Q: What does r²SCAN-D4/SMD//B3LYP-D4 give for Si–O scission (cluster: Si(CH3)(OH)2-OSiH3, model for: low-k OSG, etchant: H3PO4, solvent: water) (1 M etchant, 3 more waters treated explicitly, associative channel) (remark: this method missed its lab check; the change with temperature is unreliable)?
A: The log10 of the Eyring rate per bond in s⁻¹ (80 °C, 1 mol/L of etchant) is 0.0 and the log10 of the Eyring rate per bond in s⁻¹ (160 °C, 1 mol/L of etchant) is 0.4.

Q: What does PBE0-D3(BJ)/SMD//B3LYP-D4 give for the aqueous Si-Si cleavage reaction between HF and the Si(SiH3)F2-SiH3 cluster model of silicon (1 further explicit water, etchant at 1 mol/L, direct path with no adduct) (remark: this method missed its lab check; the change with temperature is unreliable)?
A: The log10 of the Eyring rate per bond in s⁻¹ (80 °C, 1 mol/L of etchant) is -5.8.